Formula; Symmetry; Theory; Theoretical band-gap energy [eV]
Al3Zr3N; No. 227; HSE; 0.0
ordered InSe0.5S2.5; No. 1; HSE; 2.5
Na3GaS3; P21/c; DD-r²SCANH with spin-orbit coupling; 5.2
Cu3SiS4; No. 31; HSE; 0.0